* Zn2AsBr (I-42d), (102) surface: r2SCAN+rVV10 surface energy 0.54 J/m2
* AlAs2GaSe4Zn4 (#21): r²SCAN donor level depth EC − ED (hydrogenic model) 15.7 meV, donor Bohr radius 43.3 Å, effective static dielectric constant seen by a point charge 10.6
* HfNi3 (#139): r²SCAN Fermi velocity (RMS average) 3.98 10⁵ m/s, a-axis plasma frequency 3.81 eV, plasma frequency for light polarized along b 3.81 eV, ħω_p,c 1.45 eV
* Cu7O8 (#12): r2SCAN+U+rVV10 density ρ 6.02 g/cc, formation energy ΔEcp relative to the most competing phases 71 meV per atom, density of states at the Fermi level 0.14 per eV per atom
* Co3FeN4 (#215): r²SCAN (remark: the magnetic order is undecided) maximum on-site magnetic moment 0.94 μ_B, volume magnetization μ0M 0.30 T, unsigned degree of spin polarisation at EF 40 %
* BaHgTe5Zn3 (#198): r2SCAN+rVV10 total magnetic moment per atom 0.00 μB/atom
* Sm3AlO6 (R-3): r2SCAN+rVV10 E_f -3.62 eV/atom
* LaAl3Te6 (I422): r²SCAN density ρ 4.82 g/cc, formation energy ΔEcp relative to the most competing phases 19 meV per atom, crystal binding energy relative to isolated atoms 3.71 eV/atom
* AlAs2GaO8 (#162): r2SCAN+rVV10 electron DOS mass 0.29 m_e, hole density-of-states effective mass 6.47 m_e, closest approach in energy of the next band to the lowest conduction band in the vicinity of the CBM 2.32 eV, lightest principal electron mass 0.28 m_e, m*e along the heaviest axis 0.32 m_e, splitting between the spin-up and spin-down conduction band minima 0.00 eV
* Cu5O3(11-20) surface (#164): r²SCAN electron work function 5.20 eV
* Th3As5S (Pmmn): r²SCAN density ρ 8.58 g/cc, formation energy ΔEcp relative to the most competing phases -3 meV per atom, crystal binding energy relative to isolated atoms 5.34 eV/atom, density of states at the Fermi level 0.23 per eV per atom
* N16WZr15(10-10) surface (#187): r²SCAN surface energy 2.10 J/m2
* As2Pt2RuSb2Te2 (#61), start: HSE06: G0W0@HSE06 minimum direct G0W0 band gap (HSE06 starting point) 0.60 eV, Eg^dir − Eg (HSE06+G0W0) 0.28 eV
* Ga2SiTe (I-42d): HSE06+D3 total magnetic moment per atom 0.00 μB/atom
* sodium (#136): r²SCAN rigidity modulus 3 GPa, Young's modulus of elasticity 7 GPa; vs measured: Na (bcc, Im-3m): shear modulus 2.53 GPa (298 K), Young's modulus 6.8 GPa (298 K)
* CdSc2Se4 (#227): HSE06 calculated minimum direct energy gap 1.35 eV
* GaInO6Te(30-32) surface (#150): r²SCAN surface energy 1.41 J/m2
* AgBi16Lu15O48 (#1): r²SCAN bulk modulus K 57 GPa
* Ge2K2O7Si (#4): r2SCAN+rVV10 atomic volume 14.7 Å³/atom
* Y5Pt2In4 (Pbam), (320) surface: r²SCAN surface energy 1.29 J/m2
* CdBeTe2 (I-42d): r2SCAN+rVV10 bulk modulus K 51 GPa
* Al2CaCu3 (#191): r²SCAN atomic volume 16.0 Å³/atom
* CaK2O4Sn (#13): HSE06 calculated VBM–CBM gap 4.28 eV
* HfMgN3Sc (#44): r²SCAN atomic volume 11.2 Å³/atom